Calculated properties

Sulfur-site tellurium (6-fold site) in Ca3Sc3ZnS8 (space group R-3m) (1 in 16) was studied in HSE12, where its density of states within about 0.4 eV of the Fermi level equals 0.191 states/eV per atom.
Within rev-vdW-DF2, neutral antisite platinum on the niobium sublattice in NbPt6Sn (space group P4/mmm) (32-atom cell) is found to have a density of states within about 0.4 eV of the Fermi level of 0.573 states/eV per atom.